LaB3O6 in C2/c, As substituting for O (site 1 of 3), 1 in 36 by r2SCAN+D4 => substitutional energy 8.03 eV
HfTa3Si2 in #42 by r²SCAN => density of states N(E) averaged over approximately E_F ± 0.4 eV 0.513 states/eV per atom
B3N2P in #21, neutral N-on-P antisite defect, 24 atoms/cell by HISS => calculated widest DOS gap near the Fermi level E_F 3.581 eV, calculated HOMO-LUMO gap 3.581 eV
dizirconium silicide in #139, (001) slab, 7.6 Å thick by r²SCAN => average nearest-neighbour interatomic distance 2.787 Å, slab thickness d between the centres of the outermost atoms 5.130 Å, min. internuclear distance 2.766 Å
Pb3Cd3S5Se in #1, neutral S vacancy (site 1 of 5), 24 atoms/cell by r²SCAN => avg. 1NN radial relaxation around the defect (+ outward, − inward) -0.038 Å, greatest distance moved by any host atom 0.448 Å
Sr2MgRhO6 in #148 by LDA (remark: not the ground state) => density of states N(E) averaged over approximately E_F ± 0.4 eV 0.635 states/eV per atom, highest spin moment of any atom 0.001 Bohr magnetons
La3NOS2 in #12, (110) slab, 7.8 Å thick by r2SCAN+D3(BJ) => E_vac − E_CBM 1.53 eV
BaCa2Mg2Sn2 in #166, (10-11) slab, 4.3 Å thick by PBEsol => E_vac − E_F 3.24 eV